Formula, Symmetry, Case, Theory, Remark, Defect formation enthalpy ΔHf [eV]
ZrTi3NbN5, R3m, "V_N^× defect (site 2 of 5), 40 atoms per supercell, pure elements as reference", hybrid DFT (HSE06), doubtful: it includes the strain energy of another functional's geometry, 2.65
BaCu2Sb2, P4/nmm, "V_Ba^× defect, 30 atoms per supercell, pure elements as reference", hybrid DFT (HSE06), doubtful: it includes the strain energy of another functional's geometry, 4.26
IrAgCu6, P4/mmm, "Cu_Ag^× defect, 32 atoms per supercell, pure elements as reference", GAM, doubtful: it includes the strain energy of another functional's geometry, -0.62
Ca8AuBi5, I-4, "V_Bi^× defect (site 1 of 2), 28 atoms per supercell, pure elements as reference", r2SCAN+D3(BJ), -, 3.02
Y10Ga3As3, P-62m, "Ga_Y^× defect (8-fold site), 32 atoms per supercell, pure elements as reference", hybrid DFT (HSE06), doubtful: it includes the strain energy of another functional's geometry, 0.82
AuOCl, R-3, "neutral O vacancy, 36-atom cell, from the pure elements", GAM, doubtful: it includes the strain energy of another functional's geometry, 0.84
Rb2KCu3As2, R-3m, "neutral potassium-on-rubidium antisite, 32-atom cell, from the pure elements", DFT-PBEsol, -, -0.14
BPSe4, I-4, "P_i^× defect, 30 atoms per supercell, pure elements as reference", DFT (r2SCAN), -, 2.04